{"compound": "BaPmAgTe3", "space_group": "Cmcm", "method": "r2SCAN+rVV10", "mean Bader effective charge QB of Ag [e]": 0.00, "mean Bader effective charge QB of Ba [e]": 1.42, "mean Bader effective charge QB of Pm [e]": 1.76, "mean Bader effective charge QB of Te [e]": -1.06}
{"compound": "Co2Sc2O7", "space_group": "No. 88", "method": "r2SCAN+U", "computed minimum direct band gap [eV]": 1.46}
{"compound": "AgSn2", "space_group": "No. 140", "system": "recoil-free γ-ray resonance absorption by tin-119", "method": "r2SCAN", "Sn Mössbauer shift δ (w.r.t. CaSnO3 or SnO2) [mm/s]": 2.81, "Sn Mössbauer ΔEQ [mm/s]": -0.30, "Vzz(Sn) [×10²¹ V/m²]": 3.58, "ηQ(Sn)": 0.21}
{"compound": "VRh2Cu", "space_group": "Fm-3m", "method": "r2SCAN", "3d-projected electron count per V site in the occupied bands": 3.7, "mean energy of the filled vanadium 3d states measured from the Fermi level [eV]": -2.88, "4d-projected electron count per Rh site in the occupied bands": 8.3, "mean energy of the filled rhodium 4d states measured from the Fermi level [eV]": -3.32, "3d-projected electron count per Cu site in the occupied bands": 9.7, "mean energy of the filled copper 3d states measured from the Fermi level [eV]": -2.79}
{"compound": "C13H12O2S2", "space_group": "P21", "method": "r2SCAN+rVV10", "E_above_hull [meV per atom]": 184, "E_coh [eV per atom]": 4.96, "mass density [g/cc]": 1.55}
{"compound": "HoBi(AsO4)2", "space_group": "I-4m2", "method": "r2SCAN", "remark": "4f levels left out", "E_above_hull [meV per atom]": 16, "mass density [g/cc]": 6.66, "formation energy per atom including spin-orbit coupling [eV per atom]": -1.982}
{"compound": "SrReN3", "space_group": "C2/c", "method": "r2SCAN shifted to the HSE06 gap", "photon energy hν at the 1 per micron onset of direct absorption [eV]": 3.08, "computed absorption onset energy minus bandgap [eV]": 0.07, "photon energy hν at the 10 per micron onset of direct absorption [eV]": 3.13, "direct absorption coefficient at 589 nm [per μm]": 0.00, "ideal solar cell efficiency η (thickness L = 0.5 μm, direct absorption) [%]": 3.6}
{"compound": "ScHfCo2", "space_group": "Fm-3m", "method": "r2SCAN", "C11 [GPa]": 249, "C12 [GPa]": 73.9, "C44 [GPa]": 76.2}
{"compound": "Y3Pt8In", "space_group": "No. 160", "method": "r2SCAN", "nearest-neighbour Pt–Pt distance [Å]": 2.67, "NN Pt–In separation [Å]": 2.99, "NN Y–Pt separation [Å]": 3.04}
{"compound": "Ba2Ni2Sn2N", "space_group": "No. 12", "method": "r2SCAN", "magnitude of CQ(N) [MHz]": 0.822, "highest nuclear quadrupole resonance frequency of nitrogen [MHz]": 0.694}
{"compound": "Hf27P16", "space_group": "No. 71", "method": "r2SCAN", "NN Hf–P separation [Å]": 2.58}
{"compound": "Ta2Nb4C3S3", "space_group": "C2/c", "method": "r2SCAN", "NN Ta–C separation [Å]": 2.15, "NN Nb–C separation [Å]": 2.21, "NN Nb–S separation [Å]": 2.61}
{"compound": "BaCuHg2F8", "space_group": "No. 2", "method": "r2SCAN", "me* [m₀]": 0.58}
{"compound": "CsTlAl2Cl8", "space_group": "R-3", "method": "r2SCAN shifted to the HSE06 gap + SOC", "photon energy hν at the 1 per micron onset of direct absorption [eV]": 5.50, "computed absorption onset energy minus bandgap [eV]": 0.00, "photon energy hν at the 10 per micron onset of direct absorption [eV]": 5.58, "direct absorption coefficient at 589 nm [per μm]": 0.00, "ideal solar cell efficiency η (thickness L = 0.5 μm, direct absorption) [%]": 0.0}
{"compound": "FeV5(PO4)6", "space_group": "P1", "method": "r2SCAN+U", "3d-projected electron count per Fe site in the occupied bands": 5.6, "band center ε_3d − E_VBM of occupied Fe states [eV]": -7.17, "3d-projected electron count per V site in the occupied bands": 3.0, "band center ε_3d − E_VBM of occupied V states [eV]": -2.78, "3p-projected electron count per P site in the occupied bands": 1.0, "band center ε_3p − E_VBM of occupied P states [eV]": -6.91}
{"compound": "Ba3BiI3", "space_group": "No. 221", "method": "r2SCAN+rVV10", "ηQ(I)": 0.00, "magnitude of CQ(I) [MHz]": 179, "highest nuclear quadrupole resonance frequency of iodine [MHz]": 53.6}
{"compound": "Y4CuIn", "space_group": "P21/m", "method": "r2SCAN", "mass density [g/cc]": 5.47}
{"compound": "CsRbReS4", "space_group": "No. 11", "method": "HSE06", "magnitude of the largest Re magnetic moment within atomic spheres [μ_B]": 0.45}
{"compound": "CrFeGe2", "space_group": "No. 4", "method": "r2SCAN", "C46 [GPa]": 2.6}
{"compound": "Rb3La2PuO6", "space_group": "C2/m", "method": "r2SCAN+U", "magnetic moment per atom [μB per atom]": 0.00}
{"compound": "KAs4O6At", "space_group": "No. 191", "method": "r2SCAN+rVV10 shifted to the HSE06 gap", "long-wavelength limit of the optical refractive index n∞": 2.13, "high-frequency dielectric constant": 4.55, "refractive index n (λ = 589 nm)": 2.23, "double refraction at long wavelengths": 0.167, "birefringence (λ = 589 nm)": 0.204, "νd": 15}
{"compound": "AuSbSe", "space_group": "Pm", "method": "r2SCAN", "plasma frequency ωp [eV]": 5.07, "rms band velocity at the Fermi level [×10⁵ m/s]": 8.65, "resistivity–mean free path product (ρλ) [×10⁻¹⁶ Ω m²]": 17.9, "min. plasma freq. [eV]": 2.15, "largest principal plasma frequency [eV]": 7.60, "electrical resistivity times electron mean free path (ρ·λ) for transport along the best axis [×10⁻¹⁶ Ω m²]": 8.56}
{"compound": "Ba2Zn3AlSn4", "space_group": "No. 115", "method": "r2SCAN", "plasma frequency ωp [eV]": 4.27, "rms band velocity at the Fermi level [×10⁵ m/s]": 9.07, "resistivity–mean free path product (ρλ) [×10⁻¹⁶ Ω m²]": 28.8, "min. plasma freq. [eV]": 0.83, "largest principal plasma frequency [eV]": 5.19, "electrical resistivity times electron mean free path (ρ·λ) for transport along the best axis [×10⁻¹⁶ Ω m²]": 19.6}
{"compound": "Y2AuGa", "space_group": "P21/m", "method": "r2SCAN", "bare Drude plasma energy [eV]": 2.48, "unscreened plasma energy (minimum over polarisation directions) [eV]": 1.34, "ħω of the lowest plasmon [eV]": 13.12, "LSPR quality factor −ε′/ε″ (λ = 633 nm)": 0.28, "solar absorptance of an opaque sample [%]": 43, "luminous transmittance of a 10 nm thick film [%]": 34}
{"compound": "Y8Ga3Te4S", "space_group": "No. 166", "method": "r2SCAN+rVV10", "bandgap calculated with spin–orbit coupling (SOC) [eV]": 0.00}
{"compound": "Ca3Cu4Sn4", "space_group": "C2/m", "method": "r2SCAN", "σ_abs/V for a small spherical nanoparticle in water at λ = 400–700 nm [μm²/μm³]": 22, "σ_abs/V for a small spherical nanoparticle in water at λ = 700–1350 nm [μm²/μm³]": 8.5}
{"compound": "Sn2SbSe3", "space_group": "No. 71", "method": "r2SCAN+rVV10", "interband imaginary permittivity ε″ at 0.5 eV": 49, "interband imaginary permittivity ε″ at 0.75 eV": 36, "interband imaginary permittivity ε″ at 1 eV": 33, "interband imaginary permittivity ε″ at 1.25 eV": 33, "interband imaginary permittivity ε″ at 1.5 eV": 35, "interband imaginary permittivity ε″ at 2 eV": 45}
{"compound": "LaZr2Co2", "space_group": "No. 139", "method": "r2SCAN", "maximum spin moment within an atomic sphere [μ_B]": 0.57}
{"compound": "Ba2InBiAs", "space_group": "No. 11", "method": "r2SCAN+rVV10", "ΔHf [eV per atom]": -0.96}
{"compound": "K2NaNbO4", "space_group": "No. 82", "method": "r2SCAN", "conduction-band density-of-states effective mass [m₀]": 0.69, "effective DOS Nc (T = 300 K) [per cm³]": 1.4e+19, "energy separation between the two lowest conduction bands [eV]": 1.40, "hole eff. mass [m₀]": 17, "hole DOS mass mdh [m₀]": 29, "valence band effective density of states Nv at room temperature [per cm³]": 4e+21}
{"compound": "Y2Co3Si", "space_group": "No. 194", "method": "r2SCAN", "bare Drude plasma energy [eV]": 2.46, "unscreened plasma energy (minimum over polarisation directions) [eV]": 2.14, "ħω of the lowest plasmon [eV]": 15.63, "LSPR quality factor −ε′/ε″ (λ = 633 nm)": 0.04, "solar absorptance of an opaque sample [%]": 43, "luminous transmittance of a 10 nm thick film [%]": 21}
{"compound": "CrRhAsO6", "space_group": "No. 163", "method": "r2SCAN+U", "4p-projected electron count per As site in the occupied bands": 1.1, "mean energy of the filled arsenic 4p states measured from the Fermi level [eV]": -6.93, "2p-projected electron count per O site in the occupied bands": 4.9, "mean energy of the filled oxygen 2p states measured from the Fermi level [eV]": -4.26}